Simulation summary

β-Si3N4(0001) with 6.0 NH2 and 6.0 NH per nm², etch step (*N)SiF3 + HF(g) + HF(g) → *NH + HF(g) + SiF4(g) (HF breaking the last Si-N back bond, with a second HF as the proton's relay; once the site has reacted with 2 HF; the site also has a dative bond), 1.50 nm² cell | ωB97M-V//r²SCAN+rVV10 (remark: r2SCAN+rVV10 missed its lab check on barriers; a higher saddle may lie on the way; a lower path may exist; the reference surface relaxed to a lower form; the saddle covers only a later part of the step) | transition-state energy (relative to the separated reactants) 0.51 eV
a bilayer of GaSe-type Ga2SSe (S-Ga-Ga-Se from the bottom) on GaS midway between AbbA BaaB and AbbA CbbC stacking, sites lettered from the bottom, anions in capitals, strained to a common lattice | optB86b-vdW (remark: not checked against measurements) | electrostatic potential step (vacuum above minus below) 249.9 mV
otherwise H-covered 3C-SiC(001)-2×1, reaction CH3* → CH3(g) (desorption of a radical) at a surface Si atom, a neighbouring Si bears H, 1.52 nm² cell | ωB97M-V//r²SCAN+rVV10 (remark: not checked against measurements) | desorption energy 3.83 eV
orthorhombic Hf0.5Zr0.5O2 between W(001) electrodes, interstitial H (1.4 Å outside the electrode's outer plane that the polarization points towards; nearest its centre are H at 0.0 Å, W at 1.8 Å and Hf at 2.0 Å) in a stack | PBEsol on r²SCAN geometries (remark: atoms' shifts narrowly missed their lab check; one small model of the interface) | initial-state O 1s binding-energy shift caused by the defect (one atom 3.0 Å from the defect's centre) -0.01 eV | initial-state O 1s binding-energy shift caused by the defect (one atom 3.1 Å from the defect's centre) 0.02 eV | initial-state O 1s binding-energy shift caused by the defect (one atom 3.2 Å from the defect's centre) -0.01 eV | initial-state W 4f binding-energy shift caused by the defect (one atom 3.3 Å from the defect's centre) 0.04 eV | initial-state W 4f binding-energy shift caused by the defect (one atom 3.4 Å from the defect's centre, the lower in value of 2 sorts there) -0.04 eV | initial-state W 4f binding-energy shift caused by the defect (one atom 3.4 Å from the defect's centre, the higher in value of 2 sorts there) 0.02 eV
SiH3Cl* → SiH2Cl* + H* step on Si-terminated NbSi2(10-12) at a CH3 precoverage of 7.8 nm⁻², lateral cell area: 1.53 nm² | optB88-vdW//rev-vdW-DF2 (remark: the same calculation in rev-vdW-DF2 missed its lab check on clean surfaces' barriers; the surface itself rearranges; the layer rearranges into a higher form than its reference, and a lower one may exist; may include a further rebuilding of the surface) | activation barrier from the adsorbed reactant 0.05 eV | reverse activation barrier from the separately adsorbed products 0.55 eV | energy of the transition state less that on the clean surface, both relative to the gas 0.71 eV
excess Y atom in non-crystalline Ta50N32O18, relaxed from the largest voids, site-averaged | r2SCAN meta-GGA (remark: a learned potential made the glass) | Bader charge of Y (at the easiest hop's saddle) 2.01 e | Bader volume of Y (at the easiest hop's saddle) 13.4 Å³ | magnetic moment of Y (at the easiest hop's saddle) 0 μB | distance from Y to its nearest atom (at the easiest hop's saddle) 2.15 Å
bond scission of adsorbed NH2 that gives NH* and H* on iridium (100) | rev-vdW-DF2 (remark: this method missed its lab check) | activation barrier from the adsorbed reactant 1.25 eV
monoclinic HfO2 (P21/c), substitutional Y on the Hf site neighboring substitutional Sn on the Hf site, lowest-energy configuration for each charge state | DD-r²SCAN (remark: not checked against measurements) | lowest principal value of the elastic dipole (positive if it expands the crystal) (charge -1, Fermi level at the valence band top) 5.6 eV | middle principal value of the elastic dipole (positive if it expands the crystal) (charge -1, Fermi level at the valence band top) 9.0 eV | highest principal value of the elastic dipole (positive if it expands the crystal) (charge -1, Fermi level at the valence band top) 17.4 eV